Simulation summary

- ZrPd₄In₃ (P4/mmm): r²SCAN absorption cross section per particle volume (C_abs/V) for a small sphere immersed in water, 400 to 700 nm 14 μm²/μm³, absorption cross section per particle volume (C_abs/V) for a small sphere immersed in water, 700 to 1350 nm 8.1 μm²/μm³
- CaZnGa (P6₃/mmc): r²SCAN absorption cross section per particle volume (C_abs/V) for a small sphere immersed in water, 400 to 700 nm 29 μm²/μm³, absorption cross section per particle volume (C_abs/V) for a small sphere immersed in water, 700 to 1350 nm 4.4 μm²/μm³
- Sc₂PdGa₈ (P4/mmm): r²SCAN absorption cross section per particle volume (C_abs/V) for a small sphere immersed in water, 400 to 700 nm 11 μm²/μm³, absorption cross section per particle volume (C_abs/V) for a small sphere immersed in water, 700 to 1350 nm 4.0 μm²/μm³
- Nb₂RuAu (P4/mmm): r²SCAN absorption cross section per particle volume (C_abs/V) for a small sphere immersed in water, 400 to 700 nm 11 μm²/μm³, absorption cross section per particle volume (C_abs/V) for a small sphere immersed in water, 700 to 1350 nm 4.0 μm²/μm³
- LaNiRhGaSb (P4/nmm): r²SCAN absorption cross section per particle volume (C_abs/V) for a small sphere immersed in water, 400 to 700 nm 19 μm²/μm³, absorption cross section per particle volume (C_abs/V) for a small sphere immersed in water, 700 to 1350 nm 6.8 μm²/μm³
- Sr2Pt6BSb (R-3m): r²SCAN absorption cross section per particle volume (C_abs/V) for a small sphere immersed in water, 400 to 700 nm 23 μm²/μm³, absorption cross section per particle volume (C_abs/V) for a small sphere immersed in water, 700 to 1350 nm 4.5 μm²/μm³
- Y₅RuZn₄ (P4/mmm): r²SCAN absorption cross section per particle volume (C_abs/V) for a small sphere immersed in water, 400 to 700 nm 17 μm²/μm³, absorption cross section per particle volume (C_abs/V) for a small sphere immersed in water, 700 to 1350 nm 7.3 μm²/μm³
- La₂Pd₃PtP₄ (P4̄m2): r²SCAN absorption cross section per particle volume (C_abs/V) for a small sphere immersed in water, 400 to 700 nm 17 μm²/μm³, absorption cross section per particle volume (C_abs/V) for a small sphere immersed in water, 700 to 1350 nm 8.1 μm²/μm³
- HoB4 (P4/mbm): r²SCAN absorption cross section per particle volume (C_abs/V) for a small sphere immersed in water, 400 to 700 nm 21 μm²/μm³, absorption cross section per particle volume (C_abs/V) for a small sphere immersed in water, 700 to 1350 nm 8.3 μm²/μm³
- SbSe (C2/m): r²SCAN+rVV10 absorption cross section per particle volume (C_abs/V) for a small sphere immersed in water, 400 to 700 nm 8.1 μm²/μm³, absorption cross section per particle volume (C_abs/V) for a small sphere immersed in water, 700 to 1350 nm 3.6 μm²/μm³
- RhPdZn2 (P4/mmm): r²SCAN absorption cross section per particle volume (C_abs/V) for a small sphere immersed in water, 400 to 700 nm 20 μm²/μm³, absorption cross section per particle volume (C_abs/V) for a small sphere immersed in water, 700 to 1350 nm 6.1 μm²/μm³
- Hf₄In₂CN (P3̄m1): r²SCAN absorption cross section per particle volume (C_abs/V) for a small sphere immersed in water, 400 to 700 nm 14 μm²/μm³, absorption cross section per particle volume (C_abs/V) for a small sphere immersed in water, 700 to 1350 nm 5.1 μm²/μm³
- NbPtZn (Immm): r²SCAN absorption cross section per particle volume (C_abs/V) for a small sphere immersed in water, 400 to 700 nm 11 μm²/μm³, absorption cross section per particle volume (C_abs/V) for a small sphere immersed in water, 700 to 1350 nm 3.0 μm²/μm³
- YAg₅Zn₂ (Immm): r²SCAN absorption cross section per particle volume (C_abs/V) for a small sphere immersed in water, 400 to 700 nm 32 μm²/μm³, absorption cross section per particle volume (C_abs/V) for a small sphere immersed in water, 700 to 1350 nm 2.8 μm²/μm³
- NbV₂Ir (Ama2): r²SCAN absorption cross section per particle volume (C_abs/V) for a small sphere immersed in water, 400 to 700 nm 10 μm²/μm³, absorption cross section per particle volume (C_abs/V) for a small sphere immersed in water, 700 to 1350 nm 2.8 μm²/μm³
- TaVNiPt (Pmmm): r²SCAN absorption cross section per particle volume (C_abs/V) for a small sphere immersed in water, 400 to 700 nm 13 μm²/μm³, absorption cross section per particle volume (C_abs/V) for a small sphere immersed in water, 700 to 1350 nm 3.9 μm²/μm³